Simulation summary

compound & symmetry & system & functional & calculated energy gap [eV] & lab value \\
\hline
tetragonal Ni$_3$Ga & I4/mmm, no. 139 & -1.5% uniaxial strain along [110] & HISS & 0.00 & unstrained Ni3Ga (Cu3Au type, Pm-3m): band gap 0 eV (a metal, no gap) \\
CH6N4O4 & P21/c & at 6 GPa & HSE06+D3 & 3.30 & - \\
monoclinic Pb$_2$ZnO$_2$Cl$_2$ & C2/m, no. 12 & +1.5% biaxial strain in the (001) plane & r2SCAN+rVV10 & 2.81 & - \\
monoclinic C$_{10}$H$_{16}$N$_2$O$_3$Se$_4$ & C2/c, no. 15 & - & PBEsol+D3(BJ) & 2.53 & - \\